Calculated properties

amorphous InGaZnO4, O atom (neighbours Ga at 1.87 Å (which has 4 O), Ga at 1.92 Å (5 O), In at 2.09 Å (5 O); 2.91 Å from the defect) at an O vacancy (charge 0; the missing O was bonded to 2 In and 1 Ga; nearest metals In at 1.4 Å, Ga at 1.7 Å, In at 2.2 Å, Ga at 3.7 Å and Ga at 3.7 Å) / r2SCAN with a full core hole (remark: such values missed their lab check; a learned potential made the glass) / shift of the onset of the O K-edge absorption (relative to the same atom without the defect): -1.11 eV / shift of the centroid of the O K-edge absorption (relative to the same atom without the defect): -0.11 eV